First-principles data

According to MS2, VI₃ in C2/m (remark: doubtful: it includes the strain energy of another functional's geometry) has a formation enthalpy of -0.80 eV/atom. As measured, VI3 (phase not stated) has a formation enthalpy of -280.5 kJ/mol, or -0.7268 eV/atom (298 K).